DFT results

According to r2SCAN+rVV10, a surface Zn atom (bonded to H and 3 O; 1.7 Å below the adsorbate-free surface's top heavy atom) beside intact adsorbed SiHMe3 on pristine am-InGaZnO4 surface (coverage 0.86 per nm²) (remark: one small patch, and a learned potential made the glass; at best metastable, as a reacted form is lower) has a bond distance R(Zn–H) of 1.74 Å, a min. Zn-O bond distance of 1.89 Å and a Zn-O bond length (max) of 2.01 Å.